When ZrHfSe4 in C2/m (uniaxially strained by -3% along [100]) is calculated with PBE+D3(BJ), the energy difference ΔE with respect to the unstrained lattice is 3.185 meV atom⁻¹ and the σ (uniaxial, tension positive) is -1.429 GPa.

When sinoite (Si2N2O) ((001) in-plane biaxial strain of +2.4%) is calculated with PET-OMat-S (machine-learned potential), the energy difference ΔE with respect to the unstrained lattice is 14.86 meV atom⁻¹ and the average of the two in-plane principal stresses (tension taken as positive) is 8.281 GPa.

When In4SbAs2P in P-42m ((110) in-plane biaxial strain of -2%) is calculated with GGA-PBEsol, the energy difference ΔE with respect to the unstrained lattice is 7.448 meV atom⁻¹ and the average of the two in-plane principal stresses (tension taken as positive) is -2.042 GPa.

We ran PET-OMAD-S (machine-learned potential) on SnSi3Ge4 in Amm2 ((001) in-plane biaxial strain of +2.4%, no out-of-plane cell relaxation) and found that its energy difference ΔE with respect to the unstrained lattice is 11.86 meV atom⁻¹ and its average of the two in-plane principal stresses (tension taken as positive) is 3.275 GPa.

When TiO2(B) in C2/m ((100) in-plane biaxial strain of +0.75%) is calculated with MACE-MPA-0 (machine-learned potential), the energy difference ΔE with respect to the unstrained lattice is 1.032 meV atom⁻¹ and the average of the two in-plane principal stresses (tension taken as positive) is 1.772 GPa.

When CdHgSTe in P3m1 (+1% uniaxial strain along [0001], other dimensions held) is calculated with PBE+D3(BJ), the energy difference ΔE with respect to the unstrained lattice is 0.741 meV atom⁻¹ and the σ (uniaxial, tension positive) is 0.785 GPa.

When MoTe2 in P21/m (-2.4% biaxial strain in the (001) plane, other dimensions held) is calculated with PBE+D3(BJ) (remark: doubtful), the energy difference ΔE with respect to the unstrained lattice is 17.86 meV atom⁻¹.

We ran GGA-PBE on GeSi2N4 in P21/m ((001) in-plane biaxial strain of +0.8%) and found that its energy difference ΔE with respect to the unstrained lattice is 1.563 meV atom⁻¹ and its average of the two in-plane principal stresses (tension taken as positive) is 3.147 GPa.